Computed values

DFT-r2SCAN gives ScPtCu4 (space group No. 216) an ε_2 at 3 eV excluding the intraband (Drude) term of 13 and an ε_2 at 5 eV excluding the intraband (Drude) term of 8.0. DFT-r2SCAN predicts that V2Ru2SbAs (space group No. 6) has a nearest-neighbour V–Ru distance of 2.42 Å, a nearest-neighbour Ru–As distance of 2.48 Å and a nearest-neighbour Ru–Sb distance of 2.57 Å. r2SCAN+rVV10 predicts that TlCu2HfBr8 (space group No. 2) has a magnetic moment per atom of 0.00 μB per atom. DFT-r2SCAN predicts that Na3ZrF8 (space group Cmcm) has a Zr 4d PDOS per atom integrated over occupied states of 1.5, a DOS-weighted average of E − E_VBM over occupied Zr 4d states of -2.02 eV, a F 2p PDOS per atom integrated over occupied states of 5.6 and a DOS-weighted average of E − E_VBM over occupied F 2p states of -0.97 eV. DFT-HSE06 gives LuTiO3Br (space group No. 12) a computed band gap of 4.17 eV. r2SCAN+rVV10 shifted to the HSE06 gap gives Ca2TeS (space group No. 194) a refractive index n (λ → ∞) of 2.33, a clamped-ion dielectric permittivity ε(∞) of 5.41, a 589 nm refractive index of 2.48, a birefringence Δn at long wavelengths of 0.015, a birefringence at 589 nm of 0.005 and a direct-transition absorption onset at α = 1 × 10⁴ cm⁻¹ of 3.10 eV. r2SCAN+U gives SrBi3Fe3TiO12 (space group No. 146) a m_h (∥ ab) of 3.9 m0 and a m_h* along c of 13 m0. r2SCAN+rVV10 shifted to the HSE06 gap gives BaAgMgCl6 (space group No. 5) a computed absorption threshold measured from the band-gap energy of 0.16 eV, a direct-transition absorption onset at α = 10 × 10⁴ cm⁻¹ of 1.82 eV, an α at 589 nm (direct transitions only) of 0.52 per μm and a theoretical maximum power conversion efficiency of a 0.5 μm thick solar cell from direct absorption of 20.7 %. r2SCAN with spin–orbit coupling predicts that RhAsSe (space group No. 198) has a VB spin splitting of 11 meV and a conduction-band spin splitting of 23 meV. r2SCAN+rVV10 gives Cu6TaNbTe8 (space group No. 115) a modulus of rigidity of 25.1 GPa, a modulus of elasticity in tension of 61.7 GPa, a lateral contraction ratio ν of 0.23, a ρ_calc of 6.77 g/cc, a K of 38.2 GPa and a universal elastic anisotropy index of 0.00. r2SCAN shifted to the HSE06 gap gives CuCrZrS4 (space group No. 10) a refractive index n (λ → ∞) of 3.59, a clamped-ion dielectric permittivity ε(∞) of 12.9, a 589 nm refractive index of 3.95, a birefringence Δn at long wavelengths of 0.773, a birefringence at 589 nm of 1.008 and a direct-transition absorption onset at α = 1 × 10⁴ cm⁻¹ of 0.77 eV. DFT-r2SCAN predicts that HfCo4Al (space group No. 216) has a bare intraband plasma frequency ħω_p of 3.07 eV, a lowest plasmon frequency of 17.28 eV, a plasmonic quality factor −ε_1/ε_2 at 633 nm of 0.24, a solar absorptivity of the opaque material of 39 %, a luminous transmittance of a 10 nm thick film of 22 % and an average imaginary part of the interband relative permittivity (800–2500 nm) of 53. DFT-r2SCAN predicts that InSnF7 (space group No. 14) has an avg. Bader charge (In) of 2.30 e, an avg. Bader charge (Sn) of 2.89 e and an avg. Bader charge (F) of -0.74 e. DFT-r2SCAN gives ZrTcSb (space group I4/mmm) an average imaginary part of the interband relative permittivity (800–2500 nm) of 20. DFT-r2SCAN gives alpha-osmium tetraphosphide a stiffness matrix element C44 of 152 GPa, a stiffness matrix element C55 of 148 GPa, a stiffness matrix element C66 of 155 GPa, a stiffness matrix element C15 of 6.2 GPa, a stiffness matrix element C25 of 20.1 GPa and a stiffness matrix element C35 of -27.2 GPa. DFT-r2SCAN predicts that PrCr2Al20 (space group Fd-3m) has a position of the reflectivity dip of 420 nm and a reflectance at the dip of 63 %. DFT-r2SCAN predicts that Ba4VN4 (space group No. 2) has a B/G of 2.08, a longitudinal sound velocity of 3.41 km/s, a transverse acoustic velocity of 1.85 km/s, a Debye-averaged speed of sound of 2.06 km/s, a Θ_D of 216 K and a minimum lattice thermal conductivity of 0.49 W/m·K. DFT-r2SCAN gives La2RhPdP2 (space group No. 187) an atomic volume of 20.9 A^3/atom. DFT-r2SCAN gives LaRe2Si2 (space group Imma) an ε_2 at 3 eV excluding the intraband (Drude) term of 21 and an ε_2 at 5 eV excluding the intraband (Drude) term of 12. DFT-r2SCAN predicts that Hf2Zr4Al3N3 (space group C2/c) has a Hf 5d PDOS per atom integrated over occupied states of 2.7, a centroid of the occupied Hf 5d PDOS (E_F = 0) of -2.93 eV, a Zr 4d PDOS per atom integrated over occupied states of 2.8, a centroid of the occupied Zr 4d PDOS (E_F = 0) of -2.68 eV, an Al 3p PDOS per atom integrated over occupied states of 2.2 and a centroid of the occupied Al 3p PDOS (E_F = 0) of -2.54 eV. DFT-r2SCAN predicts that strontium tin oxide (SrSnO3) (space group No. 74) has a modulus of rigidity of 73.0 GPa, a modulus of elasticity in tension of 190 GPa, a lateral contraction ratio ν of 0.30, a ρ_calc of 6.37 g/cc, a K of 162 GPa and a universal elastic anisotropy index of 0.42. Measurements on SrSnO3 (orthorhombic, Pnma) find a density of 6.56 g/cm³ (powder, X-ray density). DFT-r2SCAN gives Sr2Pd4Sn3 (space group No. 64) an ε_2 at 3 eV excluding the intraband (Drude) term of 7.5 and an ε_2 at 5 eV excluding the intraband (Drude) term of 6.3. DFT-r2SCAN gives Ag3InGa3 (space group No. 194) a width of the hyperbolic region of 0.00 eV and an average imaginary part of the interband relative permittivity (800–2500 nm) of 69. DFT-r2SCAN predicts that La3Co2Si2N3 (space group No. 139) has a Si 3p PDOS per atom integrated over occupied states of 2.4, a centroid of the occupied Si 3p PDOS (E_F = 0) of -3.71 eV, a N 2p PDOS per atom integrated over occupied states of 4.0 and a centroid of the occupied N 2p PDOS (E_F = 0) of -2.93 eV.